DFT results

When RhF adsorbed on Rh(111) precovered with 6.0 N per nm² (1.01 nm² cell) is calculated with rev-vdW-DF2 (remark: the layer has a lower arrangement that the search missed), the shortest Rh(adsorbate)–Rh(surface) bond length is 2.63 Å and the Rh–F bond length in the adsorbate is 1.90 Å.